PET-OMat-S (machine-learned potential) run on SnPbPt2S3Se5, freestanding sheet finished: maximum zone-centre vibrational frequency of the computational cell = 304.0 cm^-1, mixing enthalpy ΔH_mix with respect to Sn2Pt2S3Se5 and Pb2Pt2S3Se5 in the same 2D structure = 0.668 meV/atom
LDA run on GeLuScTiO6 (space group R3) finished: maximum zone-centre vibrational frequency of the computational cell = 682.8 cm^-1, ΔH_mix relative to GeSc2TiO6 (R3) and GeLu2TiO6 (R3) = -7.225 meV/atom
PBEsol run on CdTaVO6 (space group Cm) finished: maximum zone-centre vibrational frequency of the computational cell = 865.5 cm^-1
PBEsol run on In2Al2As3Sb (space group Pm) finished: maximum zone-centre vibrational frequency of the computational cell = 336.2 cm^-1
r2SCAN run on In3Sn (space group I4/mmm) finished: maximum zone-centre vibrational frequency of the computational cell = 102.3 cm^-1
PBE run on rock salt AgBr (space group Fm-3m) finished: maximum zone-centre vibrational frequency of the computational cell = 115.3 cm^-1
PBE run on rock salt InN (space group Fm-3m) finished: maximum zone-centre vibrational frequency of the computational cell = 454.5 cm^-1
r2SCAN+D3(BJ) run on ScAlN2 (space group C2/m) finished: maximum zone-centre vibrational frequency of the computational cell = 742.4 cm^-1
PBE run on Cs2SnBr3I3 (space group Fmm2) finished: maximum zone-centre vibrational frequency of the computational cell = 186.0 cm^-1
PBEsol run on I-AuBr finished: maximum zone-centre vibrational frequency of the computational cell = 241.7 cm^-1
LDA run on Cs2NbSbO6 (space group Fm-3m) finished: maximum zone-centre vibrational frequency of the computational cell = 727.4 cm^-1
PBEsol run on ordered Al0.5Ga0.5P (space group P-4m2) finished: maximum zone-centre vibrational frequency of the computational cell = 433.8 cm^-1, ΔH_mix relative to AlP (F-43m) and GaP (F-43m) = 4.214 meV/atom
SevenNet-0 (machine-learned potential) run on K2LaScNb4O12 (space group I4/mmm) finished: maximum zone-centre vibrational frequency of the computational cell = 759.1 cm^-1
PET-OMat-S+D3(BJ) (machine-learned potential) run on LaLuN2 (space group P4/mmm) finished: maximum zone-centre vibrational frequency of the computational cell = 418.9 cm^-1
PET-OMat-S (machine-learned potential) run on ordered Na0.5Li0.5Cl (space group P4/mmm) finished: maximum zone-centre vibrational frequency of the computational cell = 227.8 cm^-1
PET-OMat-S (machine-learned potential) run on Rb2SnBr3Cl3 (space group Fmm2) finished: maximum zone-centre vibrational frequency of the computational cell = 276.7 cm^-1
PBEsol run on InGa3C6N12 (space group R3) finished: maximum zone-centre vibrational frequency of the computational cell = 2230 cm^-1, ΔH_mix relative to Ga2C3N6 (R-3c) and In2C3N6 (R-3c) = 8.794 meV/atom
PBEsol run on InGaAl2O6 (space group R3) finished: maximum zone-centre vibrational frequency of the computational cell = 689.8 cm^-1, ΔH_mix relative to GaAlO3 (R3c) and InAlO3 (R3c) = 15.97 meV/atom
PET-OMat-S (machine-learned potential) run on Nb3WO8 (space group C222) finished: maximum zone-centre vibrational frequency of the computational cell = 746.4 cm^-1
PBE run on Cs2AgBi (space group Cmcm) finished: maximum zone-centre vibrational frequency of the computational cell = 153.0 cm^-1
PET-OMAD-S (machine-learned potential) run on AlAs (space group C2/m) finished: maximum zone-centre vibrational frequency of the computational cell = 381.5 cm^-1
PBEsol run on In2AlAs3 (space group Cm) finished: maximum zone-centre vibrational frequency of the computational cell = 341.8 cm^-1
PBE run on diamond cubic Si (space group Fd-3m) finished: maximum zone-centre vibrational frequency of the computational cell = 503.5 cm^-1
PBE+D3(BJ) run on In3Ga5Te2Se2S4 (space group P3m1) finished: maximum zone-centre vibrational frequency of the computational cell = 301.4 cm^-1
PBEsol run on Rb2SnClI5 (space group I4mm) finished: maximum zone-centre vibrational frequency of the computational cell = 264.3 cm^-1
PBE run on MgGeTi2O6 (space group R3) finished: maximum zone-centre vibrational frequency of the computational cell = 675.7 cm^-1, hole effective mass (harmonic mean over directions) = 5.708 m_0
PET-OMAD-S (machine-learned potential) run on Al (space group I4/mmm) finished: maximum zone-centre vibrational frequency of the computational cell = 310.2 cm^-1
LDA run on LiNaS (space group F-43m) finished: maximum zone-centre vibrational frequency of the computational cell = 369.2 cm^-1
LDA run on zinc blende CdTe (space group F-43m) finished: maximum zone-centre vibrational frequency of the computational cell = 155.4 cm^-1
LDA run on AlIn2GaAs4 (space group P-42m) finished: maximum zone-centre vibrational frequency of the computational cell = 341.8 cm^-1, ΔH_mix relative to In3GaAs4 (P-43m) and Al3GaAs4 (P-43m) = 8.042 meV/atom
PET-OMAD-S (machine-learned potential) run on HfZrSi2SeS (space group P4mm) finished: maximum zone-centre vibrational frequency of the computational cell = 383.4 cm^-1, ΔH_mix relative to HfZrSi2S2 (P4mm) and HfZrSi2Se2 (P4mm) = 10.52 meV/atom
SevenNet-l3i5 (machine-learned potential) run on Sr2HfSnO6 (space group I4/m) finished: maximum zone-centre vibrational frequency of the computational cell = 775.3 cm^-1